the reaction Al(CH3)3* → Al(CH3)2* + CH3* on Al/Ni-terminated NiAl(110) precovered with 3.7 (Cp) per nm² (1.64 nm² cell) was studied in r²SCAN+rVV10//rev-vdW-DF2 (remark: the same calculation in rev-vdW-DF2 missed its lab check on clean surfaces' barriers; the barrier may be too high, as the path starts above the reactants' lowest state; the saddle has no imaginary mode on a rigid slab; the saddle is mainly another motion than the bond's breaking; it binds differently on the clean surface; the clean surface's cell may differ in width), where its change in apparent activation energy relative to the clean surface, both measured from the gas phase equals 1.59 eV.
the reaction Ru(tmm)(CO)3* + O* → Ru(CH2C(CH)CH2)(CO)3* + OH* on Ru(0001) precovered with 5.0 O per nm² (1.59 nm² cell, tmm: trimethylenemethane) was studied in rev-vdW-DF2 (remark: this method missed its lab check on clean surfaces' barriers; the clean surface's cell may differ in width), where its change in apparent activation energy relative to the clean surface, both measured from the gas phase equals 1.28 eV.
Within RPBE//rev-vdW-DF2, the bond-breaking step MoF6* → MoF5* + F* on fluorine-precovered molybdenum (110), 10.7 F nm⁻² (1.12 nm² cell) (remark: the layer has a lower arrangement that the search missed; the layer rearranges into a higher form than its reference, and a lower one may exist; DFT didn't follow the whole path; the clean surface's value is doubtful) is found to have a change in apparent activation energy relative to the clean surface, both measured from the gas phase of 1.08 eV.
Within rev-vdW-DF2, the reaction Al(CH3)3* → Al(CH3)2* + CH3* on Al-terminated θ-CuAl2(001) precovered with 1.6 dmap per nm² (1.83 nm² cell, dmap: 1-dimethylamino-2-propoxide) (remark: this method missed its lab check on clean surfaces' barriers; the layer rearranges into a higher form than its reference, and a lower one may exist; the clean surface's cell may differ in width) is found to have a change in apparent activation energy relative to the clean surface, both measured from the gas phase of 0.19 eV.
HCHO* dissociation to HCO* + H* on CH/Ir(111) with 3.9 CH species/nm² (1.03 nm² cell) was studied in rev-vdW-DF2 (remark: this method missed its lab check on clean surfaces' barriers; the saddle is mainly another motion than the bond's breaking; the clean surface's value is doubtful), where its change in apparent activation energy relative to the clean surface, both measured from the gas phase equals 0.16 eV.
Within r²SCAN+rVV10//rev-vdW-DF2, the reaction Al(CH3)* → Al* + CH3* on Al/Sc-terminated Al3Sc(111) precovered with 9.5 C per nm² (1.16 nm² cell) (remark: the same calculation in rev-vdW-DF2 missed its lab check on clean surfaces' barriers; the layer has a lower arrangement that the search missed; the barrier may be far too high, as the path may not begin at the reactant's lowest pose; the surface itself rearranges; may include a further rebuilding of the surface; the top lies below the separated reactants or products) is found to have a change in apparent activation energy relative to the clean surface, both measured from the gas phase of -1.31 eV.
the reaction Si2H6* → SiH3SiH2* + H* on Si-terminated CoSi2(111) precovered with 5.4 SiCl per nm² (1.12 nm² cell) was studied in rev-vdW-DF2 (remark: this method missed its lab check on clean surfaces' barriers; the clean surface's value is doubtful; it binds differently on the clean surface), where its change in apparent activation energy relative to the clean surface, both measured from the gas phase equals 0.73 eV.
Within r²SCAN+rVV10//rev-vdW-DF2, the decomposition of adsorbed CO2 to adsorbed CO and adsorbed O on silicon-terminated tetragonal MoSi2(112) with 7.3 preadsorbed oxygen atoms per square nanometer (1.24 nm² cell) (remark: the same calculation in rev-vdW-DF2 missed its lab check on clean surfaces' barriers; the layer has a lower arrangement that the search missed; the surface itself rearranges; counts from the reactant's rearranged layer; the top may be too high, as its layer is in a higher form than the reactant's; may include a further rebuilding of the surface; only an estimate, as no saddle converged) is found to have a change in apparent activation energy relative to the clean surface, both measured from the gas phase of -0.69 eV.
CH3OH* dissociation to CH2OH* + H* on CH2CHCH2/Rh(111) with 3.0 CH2CHCH2 species/nm² (1.01 nm² cell) was studied in r²SCAN+rVV10//rev-vdW-DF2 (remark: the same calculation in rev-vdW-DF2 missed its lab check on clean surfaces' barriers; the slab's lower magnetic state isn't used; it binds differently on the clean surface), where its change in apparent activation energy relative to the clean surface, both measured from the gas phase equals 0.21 eV.
the reaction dmap* → CH3N(CH3)CH2C(CH3)O* + H* on Ni/Si-terminated NiSi(111) precovered with 10.4 O per nm² (1.16 nm² cell, dmap: 1-dimethylamino-2-propoxide) was studied in r²SCAN+rVV10//rev-vdW-DF2 (remark: the same calculation in rev-vdW-DF2 missed its lab check on clean surfaces' barriers; the layer has a lower arrangement that the search missed; the surface itself rearranges; the layer rearranges into a lower form than its reference; the search may have missed a lower arrangement of the layer; may include a further rebuilding of the surface), where its change in apparent activation energy relative to the clean surface, both measured from the gas phase equals -0.07 eV.
Within optB88-vdW//rev-vdW-DF2, the surface reaction SiBr2_ad → SiBr_ad + Br_ad on Si-precovered, Si-terminated C54-TiSi2(111) (17.6 Si_ad nm⁻²) (1.36 nm² cell) (remark: the same calculation in rev-vdW-DF2 missed its lab check on clean surfaces' barriers; the layer has a lower arrangement that the search missed; the barrier may be far too high, as the path may not begin at the reactant's lowest pose; the surface itself rearranges; the layer rearranges into a lower form than its reference; the search may have missed a lower arrangement of the layer; the clean surface's value is doubtful) is found to have a change in apparent activation energy relative to the clean surface, both measured from the gas phase of -0.99 eV.